{"formula": "trigonal Pb₂KRbP₂", "sg": "No. 156", "case": "lattice fixed to that of RbKPb₂As₂", "xc": "r2SCAN+SOC", "effective mass of electrons [m0]": 0.55}
{"formula": "monoclinic C₁₀F₄N₄S₄", "sg": "No. 14", "xc": "HSE03", "effective mass of electrons [m0]": 4.69}